Computed values

dehydrated amorphous SiO2 with strained, exposed Si sites and 1.4 free OH/nm², C atom (in C3H8N; bonded to 3 H and N) of reacted Zr(NEtMe)4 (split into C9H24N3Zr (on O and Si) and C3H8N (on Si)), θ = 0.69 nm⁻²
functional: PBEsol ΔSCF on r²SCAN+rVV10 geometries
remark: not checked against measurements; one small patch, and a learned potential made the glass; the surface is metastable, as it has a lower form; other products may be lower
shift in carbon 1s binding energy from that of carbon bonded to 3 H and N in gaseous tetrakis(ethylmethylamino)zirconium: -0.52 eV

alpha-Al2O3 (R-3c), C on O's site next to Ga on Al's site, charge -2, atom: C with 1 Ga at 1.86 Å and 4 Al at 1.88 to 2.01 Å, part of the defect
functional: HSE06 ΔSCF on r²SCAN geometries
remark: such values missed their lab check
C 1s XPS chemical shift vs. C on the Al site (q = +1): -12.61 eV